trigonal Mg2SeI2 in P-3m1, atomically thin sheet, 1 layer
functional: rVV10
ionisation energy: 6.24 eV

trigonal Ba2SrS3 in P-3m1, (10-10) surface, 15.2 Å film
functional: LDA
ionisation energy: 3.96 eV

boron monoselenide (BSe), atomically thin sheet
functional: HISS
ionisation energy: 6.60 eV

In4AlN2As3 in R3m, (11-20) surface, 3.9 Å film
functional: HSE06
ionisation energy: 5.72 eV

orthorhombic TlPS3 in Immm, (110) surface, 20.5 Å film
functional: optB88-vdW
ionisation energy: 5.80 eV

Na3Bi in P-3c1, (10-10) surface, 13.5 Å film
functional: r2SCAN
ionisation energy: 3.55 eV

Ba2FeBiO6 in Fm-3m, (110) surface, 8.7 Å film
functional: r2SCAN+rVV10
remark: not the ground state
ionisation energy: 5.12 eV

orthorhombic CsRb4I5 in Immm, (001) surface, 13.0 Å film
functional: optB88-vdW
ionisation energy: 5.27 eV

monoclinic Li2Ba2ZrS5 in C2/m, (010) surface, 4.0 Å film
functional: r2SCAN
ionisation energy: 5.52 eV

mercury diiodide (HgI2), neutral mercury vacancy in a sheet, 24-atom cell
functional: PBEsol
remark: doubtful
ionisation energy: 6.19 eV

beta-sodium metagallate, (010) surface, 7.2 Å film
functional: PBEsol+D3
ionisation energy: 5.66 eV

monoclinic InGa3Se3S in Pm, atomically thin sheet, 2 layers
functional: r2SCAN+D3(BJ)
remark: doubtful
ionisation energy: 5.65 eV